Computed values

| formula | case | theory | remark | result |
|---|---|---|---|---|
| reaction MoO(Cp)* → MoO* + (Cp)* on Mo(110) | - | RPBE//rev-vdW-DF2 | this method puts whole depositions too far uphill | energy change of the surface reaction, each species adsorbed on its own 0.35 eV |
| reaction Rh(acac)(CO)2* + H* → Rh(CO)2* + Hacac* on Al/Rh-terminated RhAl(110) | Hacac: acetylacetone (enol), acac: acetylacetonate | optB88-vdW//rev-vdW-DF2 | this method puts whole depositions too far uphill | energy change of the surface reaction, each species adsorbed on its own -0.15 eV |
| reaction Mo(N(CH3)2)3* → Mo(N(CH3)2)2* + N(CH3)2* on Si-terminated tetragonal MoSi2(112) | - | RPBE//rev-vdW-DF2 | this method puts whole depositions too far uphill | energy change of the surface reaction, each species adsorbed on its own -1.45 eV |
| β-Si3N4(0001) with 6.0 OH/nm² and 6.0 NH/nm² | reaction N-H* + Mo(C6H6)2 → N-Mo(C6H6)(C6H6·H)*, simulation cell cross-section 1.50 nm² | optB88-vdW//r2SCAN+rVV10 | not checked against measurements; a structure isn't fully relaxed; the path runs on past a lower product; the path was followed in a higher electronic state; the slab has a lower form | ΔEr for forming the adsorbed products from the non-interacting reactants 1.58 eV |
| the reaction AlBr2* → AlBr* + Br* on Al-terminated Al3Ti(110) | - | rev-vdW-DF2 | this method puts whole depositions too far uphill | energy change of the surface reaction, each species adsorbed on its own 0.33 eV |
| bare W(110) surface | reaction Si(nPr)Cl3 → SiC3H7Cl* + Cl* + Cl* (in which further bonds part too; Si(nPr)Cl3 = trichloro(propyl)silane), simulation cell cross-section 1.13 nm² | RPBE//r2SCAN+rVV10 | not checked against measurements; other bonds change too | E(adsorbed products) − E(separated reactants), with the surface annealed -1.78 eV |
| bare Cu(111) surface | reaction [C5H7O2]* + Hf(MeCp)2Me(OMe) → Me* + [C5H7O2]Hf(MeCp)2(OMe)* (Hf(MeCp)2Me(OMe) = methoxo(methyl)bis(methylcyclopentadienyl)hafnium) at a full inhibitor layer of acetylacetone (enol) (bound by Hacac → C5H7O2* + ½ H2; 2.7 per nm²), simulation cell cross-section 1.48 nm² | rev-vdW-DF2//r2SCAN+rVV10 | not checked against measurements; a product has no bond to the surface, and might desorb | ΔEr for forming the adsorbed products from the non-interacting reactants -1.40 eV |
| formation of Ru* and PF3* from Ru(PF3)* on Ru(0001) precovered with 5.9 × 10¹⁴ P atoms/cm² | cell cross-section 1.02 nm^2 | RPBE//rev-vdW-DF2 | this method puts whole depositions too far uphill; the surface itself rearranges; an adsorbed state may be short-lived | energy change of the surface reaction, each species adsorbed on its own 0.75 eV |
| a-Al2O3 with a surface OH coverage of 7.2 per nm² | reaction [C2H3O2]* + Ru(tmm)(CO)3 → [C2H3O2]Ru(tmm)(CO)2* + CO (Ru(tmm)(CO)3 = tricarbonyl(trimethylenemethane)ruthenium) at a full inhibitor layer of acetic acid (bound by AcOH + OH* → C2H3O2* + H2O; 5.4 per nm²), less one molecule per cell,, simulation cell cross-section 1.11 nm² | rev-vdW-DF2//r2SCAN+rVV10 | not checked against measurements; one patch of a glass that a learned potential made; the reference layer relaxed to a lower form; the slab has a lower form | ΔEr for forming the adsorbed products from the non-interacting reactants 0.74 eV; overall reaction energy, separated reactants to separated products 0.97 eV |
| reaction Ta(N(CH3)2)* + H* → Ta* + HN(CH3)2* on N-terminated ε-TaN(10-11) | - | rev-vdW-DF2 | this method puts whole depositions too far uphill | energy change of the surface reaction, each species adsorbed on its own 1.26 eV |
| reaction Ni(dmap)2* + H* → Ni(dmap)* + Hdmap* on Al/Ni-terminated NiAl(110) | Hdmap: 1-dimethylamino-2-propanol, dmap: 1-dimethylamino-2-propoxide | RPBE//rev-vdW-DF2 | this method puts whole depositions too far uphill | energy change of the surface reaction, each species adsorbed on its own -0.94 eV |
| reaction TiBr* → Ti* + Br* on Si-terminated TiSi(210) (axes b < c < a) | - | r2SCAN+rVV10//rev-vdW-DF2 | this method puts whole depositions too far uphill | energy change of the surface reaction, each species adsorbed on its own 1.15 eV |
| the reaction Ta(CO)2* → Ta(CO)* + CO* on Si-terminated TaSi2(10-12) | - | RPBE//rev-vdW-DF2 | this method puts whole depositions too far uphill; the surface itself rearranges | energy change of the surface reaction, each species adsorbed on its own 0.23 eV |
| amorphous Si2N2O (1.7 NH2/nm², 3.4 OH/nm², 3.4 NH/nm²) | reaction O-H* + Si2H6 → O-SiH3* + SiH4, simulation cell cross-section 1.18 nm² | ωB97M-V//r2SCAN+rVV10 with a CCSD(T) cluster correction | not checked against measurements; its edge-sharing tetrahedra may be unusually reactive; one patch of a glass that a learned potential made; the slab has a lower form | ΔEr for forming the adsorbed products from the non-interacting reactants -1.41 eV; overall reaction energy, separated reactants to separated products -1.15 eV; energy of desorption of the volatile product 0.27 eV |
| NH* + O* → OH* + N* on Ir(111) | - | RPBE//rev-vdW-DF2 | not checked against measurements | energy change of the surface reaction, each species adsorbed on its own 0.43 eV |
| Nb(110) at a terrace loading of 0.8 Cl/nm² | etch step *NbCl3 + *Cl → NbCl4(g) (the Nb is an adatom, and takes Cl from the terrace), 1.23 nm^2 surface supercell | rev-vdW-DF2//r2SCAN+rVV10 | not checked against measurements; the open-shell product is less sure | energy change of reaction through to fully separated products 5.71 eV; E_des(product) 5.38 eV; E_des of the product from its lowest-energy adsorbed state found 5.55 eV |
| the reaction NH3* + F* → NH2* + HF* on Co(0001) | - | rev-vdW-DF2 | not checked against measurements | energy change of the surface reaction, each species adsorbed on its own 0.82 eV |
| bare amorphous HfO2 surface | etch step (*F)3(*O)2(*OH)HfF → the surface without it + HfF4(g) (HfF4 leaving; once the site has reacted with 4 HF), 1.19 nm^2 surface supercell | HSE06-D3(BJ)//r2SCAN+rVV10 | not checked against measurements; one patch of a glass that a learned potential made | energy change of reaction through to fully separated products 3.71 eV |
| AlH(CH3)F(ads) → Al(CH3)F(ads) + H(ads) on Al-terminated γ-TiAl(110) | - | rev-vdW-DF2 | this method puts whole depositions too far uphill | energy change of the surface reaction, each species adsorbed on its own -0.47 eV |
| HF* → F* + H* on Ni/Si-terminated NiSi(111) | - | r2SCAN+rVV10//rev-vdW-DF2 | not checked against measurements | energy change of the surface reaction, each species adsorbed on its own -2.44 eV |
| decomposition of adsorbed CCCCC to adsorbed CCCC and adsorbed atomic carbon on Al/Co-terminated CoAl(110) | - | r2SCAN+rVV10//rev-vdW-DF2 | not checked against measurements; the slab's lower magnetic state isn't used | energy change of the surface reaction, each species adsorbed on its own -0.38 eV |
| disordered RuO2 layer on Ru(0001), with 3.8 OH per nm² (a model of ruthenium's native oxide) | reaction O-H* + RuO4 → O-RuO3(OH)*, 1.57 nm² cell | r2SCAN+rVV10 | not checked against measurements; its electronic state is in doubt; one patch of a glass that a learned potential made; other bonds change too | E(adsorbed products) − E(separated reactants), with the surface annealed -3.05 eV |
| clean Si(001)-2×1 with +1.5% in-plane biaxial strain | reaction Ge2H6(g) → GeH3* + GeH3* (dissociative adsorption; the two halves go to facing atoms of two dimer rows) at whichever two nearby dimer atoms give the lowest path (bare Si and bare Si), periodic surface cell, 2.44 nm² | RPBE//r2SCAN+rVV10 | not checked against measurements; the path was followed in a higher electronic state | reaction energy ΔE, separated reactants → product -1.39 eV |
| silicon-rich hydrogenated amorphous silicon nitride (SiN:H) with 13% H (modelled as Si52N56H16) | reaction Si-N + HF → Si-F + H-N of one molecule with one Si-N bond, at one 1.75 Å bond picked for a low transition state, with the attacked Si bonded to 3 N and 1 Si, and the leaving N to 3 Si at angles of 113° and 116° to the bond | r2SCAN on r2SCAN+rVV10 geometries | the same calculation in r2SCAN+rVV10 missed its lab check on reaction energies; the glass is a bond-switching model; the attacked bond doesn't fully break | reaction energy relative to the gas-phase molecule and the pristine glass (negative = exothermic) -0.72 eV |
| amorphous SiO2 with 4.1 OH per nm² | reaction O-H* + O-HfBr3* → (O)2HfBr2* + HBr (later ligand exchange; following O-H* + HfBr4 → O-HfBr3* + HBr; the grafted Hf is bonded to one O and one OH of the surface), 1.45 nm² cell | ωB97M-V//r2SCAN+rVV10 | not checked against measurements; one patch of a glass that a learned potential made | net reaction energy to the desorbed, separated products 0.84 eV; reaction energy to infinitely separated products (best site among those sampled) 0.77 eV; ΔEr to the adsorbed product state, prior to desorption 0.39 eV; energy required to desorb the gaseous product 0.45 eV |
| CH3CHCH2(ads) → CH3CHCH(ads) + H(ads) on the Ni(111) surface | - | optB88-vdW//rev-vdW-DF2 | not checked against measurements | energy change of the surface reaction, each species adsorbed on its own 0.01 eV |
| splitting of chemisorbed SiHF into adsorbed SiF and a hydrogen adatom on Si-terminated WSi2(112) with the tetragonal structure | - | RPBE//rev-vdW-DF2 | not checked against measurements; the surface itself rearranges | energy change of the surface reaction, each species adsorbed on its own -0.16 eV |
| splitting of chemisorbed HCO into adsorbed CO and a hydrogen adatom on Si-terminated Mo3Si(110) | - | optB88-vdW//rev-vdW-DF2 | not checked against measurements | energy change of the surface reaction, each species adsorbed on its own -0.48 eV |
| TiN(111), with a full layer of F in the places of the next N | reaction F* + SiMe3(NMe2) → NMe2* + SiMe3F (SiMe3(NMe2) = (dimethylamino)trimethylsilane), 0.93 nm² cell | r2SCAN+rVV10 | not checked against measurements | overall reaction energy, separated reactants to separated products 0.67 eV |
| elementary step Al(CH3)3I* → Al(CH3)2I* + CH3* on θ-CuAl2(001) with Al termination | - | rev-vdW-DF2 | this method puts whole depositions too far uphill | energy change of the surface reaction, each species adsorbed on its own -0.51 eV |
| amorphous GeSe2 | reaction Se-Se + HF → Se-F + H-Se of one molecule with one Se-Se bond, at one 2.41 Å bond picked for a low transition state and for a low product, with the attacked Se bonded to 1 Ge and 1 Se, and the leaving Se to 1 Ge and 1 Se at an angle of 86° to the bond | rev-vdW-DF2 on r2SCAN+rVV10 geometries | the same calculation in r2SCAN+rVV10 missed its lab check on reaction energies; a learned potential made the glass | reaction energy relative to the gas-phase molecule and the pristine glass (negative = exothermic) 0.71 eV |
| the reaction Al(N(CH3)2)Cl2* → AlCl2* + N(CH3)2* on Al-terminated RuAl(100) | - | optB88-vdW//rev-vdW-DF2 | this method puts whole depositions too far uphill | energy change of the surface reaction, each species adsorbed on its own 1.18 eV |